Computed values

TASK gives interstitial Cl near the interface of amorphous HfO2 on amorphous In3GaZn2O8 (0.3 Å into the amorphous In3GaZn2O8 from interface 2, bonded to 1 O + 1 Zn at charge +1, bonded to 2 Hf + 1 Zn at charge -1) (remark: one site in one model; includes a wider rearrangement of the stack; the defect moves or rebonds away from this site; not converged with the cell's size; the same calculation in HSE06 missed its lab check) a Hubbard U of the defect level, U_eff, with q = 0 as the middle charge state of -1.00 eV.

RPBE predicts that an ordered alloy with Ni substituting for 1 of 16 Ru atoms in Ru (ruthenium) (P6_3/mmc, No. 194) (Ru15Ni (P-6m2), uncharged cell, stretched in the [0001] direction with all other strains free to relax) (remark: not checked against measurements; earlier instabilities weren't tested; the pure host has one before its peak) has a theoretical tensile strength, taken at the first true-stress peak of 33.0 GPa, a critical engineering strain εc at peak tensile stress of 11.2 % and a change in ideal tensile strength relative to the pure host of -17.1 %.

harmonic transition-state theory on optB88-vdW//rev-vdW-DF2 predicts that NbCl5* → NbCl4* + Cl* on Si-terminated NbSi2(10-12) with 13.7 Si/nm² preadsorbed (1.53 nm² of surface per periodic cell) (remark: the same calculation in rev-vdW-DF2 missed its lab check on clean surfaces' barriers; a ligand has nearly left the adsorbed molecule; the layer has a lower arrangement that the search missed; the surface itself rearranges; may be too fast, as any rise to the separated fragments isn't counted) has a log10(k1/s⁻¹), forward step, T = 200 °C of 11.9, a log10(k1/s⁻¹), forward step, T = 300 °C of 12.0 and a log10(k1/s⁻¹), forward step, T = 400 °C of 12.1.

r2SCAN predicts that the 102 O atoms in amorphous In-Ga-Zn oxide (In:Ga:Zn = 1:4:1) (defect-free, quenched sample 4) (remark: not checked against measurements; a learned potential made the glass) has a standard deviation of per-atom O 1s binding-energy shifts in the initial-state approximation of 0.41 eV, a lowest O 1s binding energy relative to the mean over O atoms (initial state) of -0.86 eV and a largest upward shift of the O 1s core-level binding energy from its site-averaged value (initial-state model) of 0.89 eV.

r2SCAN gives an O atom (bonded to 1 In and 2 Ga; to 2 In and 2 Ga without the defect; 3.09 Å from the defect) at an O vacancy (charge 0; the missing O was bonded to 3 In; nearest metals In at 1.4 Å, In at 2.1 Å, In at 2.2 Å, Ga at 3.1 Å and Zn at 3.3 Å) in amorphous multicomponent oxide with In, Ga and Zn cations in a mole ratio of 2:3:1 (remark: such values missed their lab check; a learned potential made the glass) an electric quadrupole coupling constant C_Q of the O-17 nucleus of 4.78 MHz and an electric-field-gradient (EFG) asymmetry η of 0.40.

RPBE on r2SCAN geometries predicts that a PKA on the Al sublattice of AlF3 (aluminum fluoride) (176-atom α-AlF3 supercell at 0 K, 6-fold F-coordinated recoil atom, v ∥ [0.3 0.7 -1 0.59], 9° to the nearest bond, b = 0.3 Å for the F atom 1.8 Å ahead, one trajectory, T_recoil = 67.5 eV) (remark: not checked against measurements) has a stored energy E_stored of the displacement damage after structural relaxation of 5.60 eV.

r2SCAN predicts that an ordered alloy with In substituting for 1 of 16 Ge atoms in Ge (germanium) (Fd-3m, No. 227) (F-43m Ge15In cell, zero net charge, (111)[11-2] shear deformation with all other strains free to relax) has a true (Cauchy) shear stress when sheared by 1.4% of 0.41 GPa, a true (Cauchy) shear stress when sheared by 3.5% of 1.07 GPa, a true (Cauchy) shear stress when sheared by 7% of 2.11 GPa, a true (Cauchy) shear stress when sheared by 10.5% of 3.10 GPa, a true (Cauchy) shear stress when sheared by 14% of 3.95 GPa and a true (Cauchy) shear stress when sheared by 17.5% of 4.65 GPa.

PBEsol predicts that the band of the C-C stretch of CH bonded to two C (the 2nd highest in wavenumber of 4 such; one mode per cell) at the reacting site after the step aniline → NHPh* + H* (aniline dissociates at a bond to H) on bare Co(0001) (0.8 nm² cell) (remark: the product may have lower forms) has an average interatomic distance in the bonds that stretch of 1.445 Å.

HSE06 gives the B–Al complex (B_Ga–Al_Ga) in wurtzite gallium nitride (P6_3mc, No. 186) (charge +1, spin 1/2, about Cs symmetry, nucleus: N with 1 Al at 1.89 Å and 2 Ga at 1.94 Å, with the most spin) a ¹⁴N Fermi contact hyperfine constant of 28.8 MHz, a ¹⁴N anisotropic hyperfine constant b (A∥ = a + 2b) of 37.3 MHz, a ¹⁴N nuclear quadrupole coupling constant of 4.89 MHz, an EFG asymmetry (Vxx − Vyy)/Vzz of 0.24, an atomic spin population (Voronoi partitioning) of 0.815 electrons and a local s-channel spin population (PAW-sphere projection) of 0.021 electrons.

CCSD(T)//ωB97X-D3(BJ) predicts that the gas-phase protolysis MoBr4 + HCl → MoBr3Cl + HBr (remark: the same calculation in ωB97M-V missed its lab check on activation energies; part of the path wasn't followed, so the barrier may be higher; its basis overbinds saddles with such heavy atoms, so the barrier is probably too low) has an activation enthalpy at 298 K relative to the separated reactants on the triplet surface of 56.8 kJ mol⁻¹.

ωB97M-V//ωB97X-D3(BJ) gives gaseous GeOF2 (name: difluorooxogermanium) an O(2p) character of the attached electron's orbital at the anion's equilibrium geometry of 30 %, a Ge(4s) character of the attached electron's orbital at the anion's equilibrium geometry of 29 %, a Ge(4p) character of the attached electron's orbital at the anion's equilibrium geometry of 20 % and a F(2p) character of the attached electron's orbital at the anion's equilibrium geometry of 14 %.

LAK on r2SCAN geometries gives an In atom (bonded to 5 O; 3.23 Å from the defect) at interstitial H (charge +1; as a hydroxyl; nearest metals Zn at 2.3 Å, In at 2.7 Å, Zn at 2.8 Å, In at 2.9 Å and Zn at 3.0 Å) in non-crystalline In-Zn oxide of metal composition In:Zn = 1:2 (remark: such values missed their lab check, which had only other elements; a learned potential made the glass; includes a lasting rearrangement of the glass) a ¹¹⁵In quadrupolar coupling constant C_Q of 226 MHz.